{"formula": "K4HgP2", "sg": "R-3m", "case": "biaxial ε∥ = +0.5%, (11-20) plane", "xc": "DFT-LDA", "total energy per atom referenced to zero strain [meV/atom]": 0.231, "mean in-plane normal stress in the tension-positive convention [GPa]": 0.223}
{"formula": "perovskite SrVO3", "case": "sheared by +6.75% between the [110] and [001] axes", "xc": "r2SCAN meta-GGA", "computed VBM–CBM gap [eV]": 0.00}